Calculated properties

HSE03 run on orthorhombic ordered Mo0.75W0.25S2 in Imm2 finished: computed minimum direct band gap = 1.869 eV
optB88-vdW run on rock-salt PbTe in Fm-3m, +1% uniaxial strain along [001] finished: computed minimum direct band gap = 0.891 eV; vs measured: unstrained PbTe (rocksalt, Fm-3m): smallest direct gap 0.32 eV (300 K)